First-principles data

Crystal  Symmetry  Theory  Result
WNiRh6  C2/m  r2SCAN+SOC  magnetocrystalline anisotropy coefficient 0.23 MJ/m³; magnetic anisotropy energy (MAE) 0.16 meV per magnetic atom
FeCuSb₂  P3̄m1, trigonal  r2SCAN+SOC  magnetocrystalline anisotropy coefficient 0.74 MJ/m³; magnetic anisotropy energy (MAE) 0.36 meV per magnetic atom
CrNi₂Ru  Pmmn, orthorhombic  r2SCAN+SOC  magnetocrystalline anisotropy coefficient 0.20 MJ/m³; magnetic anisotropy energy (MAE) 0.059 meV per magnetic atom
MnGa₃  Pnma, orthorhombic  r2SCAN+SOC  magnetocrystalline anisotropy coefficient 0.11 MJ/m³; magnetic anisotropy energy (MAE) 0.043 meV per magnetic atom
La₂MnRhO₆  C2/m, monoclinic  r2SCAN+SOC  magnetocrystalline anisotropy coefficient 0.37 MJ/m³; magnetic anisotropy energy (MAE) 0.29 meV per magnetic atom
CrAs  P6₃/mmc, hexagonal  r2SCAN+SOC  magnetocrystalline anisotropy coefficient -0.21 MJ/m³; magnetic anisotropy energy (MAE) -0.044 meV per magnetic atom
Ti5Co6Al  Immm  r2SCAN+SOC  magnetocrystalline anisotropy coefficient 0.025 MJ/m³; magnetic anisotropy energy (MAE) 0.0040 meV per magnetic atom; magnetocrystalline anisotropy field μ₀H_A 0.17 T; dimensionless magnetic hardness (κ) 0.49; BH_max limit 26 kJ/m³
V₃Fe₂Ga₂  R3̄m, rhombohedral  r2SCAN+SOC  magnetocrystalline anisotropy coefficient -0.20 MJ/m³; magnetic anisotropy energy (MAE) -0.023 meV per magnetic atom
CoNiSi  Pnma, orthorhombic  r2SCAN+SOC  magnetocrystalline anisotropy coefficient 0.54 MJ/m³; magnetic anisotropy energy (MAE) 0.11 meV per magnetic atom
Cs₃PbMn₂Cl₉  P3̄m1, trigonal  r2SCAN+SOC  magnetocrystalline anisotropy coefficient 0.0010 MJ/m³; magnetic anisotropy energy (MAE) 0.0013 meV per magnetic atom
Ti₂Mn₅AlB₂  P4/mbm, tetragonal  r2SCAN+SOC  magnetocrystalline anisotropy coefficient 0.49 MJ/m³; magnetic anisotropy energy (MAE) 0.071 meV per magnetic atom; magnetocrystalline anisotropy field μ₀H_A 1.4 T; dimensionless magnetic hardness (κ) 0.89; BH_max limit 155 kJ/m³
ordered CoAs₀.₇₅P₀.₂₅  Pm, monoclinic  r2SCAN+SOC  magnetocrystalline anisotropy coefficient 0.043 MJ/m³; magnetic anisotropy energy (MAE) 0.0068 meV per magnetic atom
Mn₅Pd₄Au  P4/mmm, tetragonal  r2SCAN+SOC  magnetocrystalline anisotropy coefficient -0.45 MJ/m³; magnetic anisotropy energy (MAE) -0.084 meV per magnetic atom
NbMnB₄  P6/mmm, hexagonal  r2SCAN+SOC  magnetocrystalline anisotropy coefficient -0.43 MJ/m³; magnetic anisotropy energy (MAE) -0.14 meV per magnetic atom
MnRhZn  Cm, monoclinic  r2SCAN+SOC  magnetocrystalline anisotropy coefficient 0.59 MJ/m³; magnetic anisotropy energy (MAE) 0.15 meV per magnetic atom
Co2ZnGa5  P42/m  r2SCAN+SOC  magnetocrystalline anisotropy coefficient -0.10 MJ/m³; magnetic anisotropy energy (MAE) -0.040 meV per magnetic atom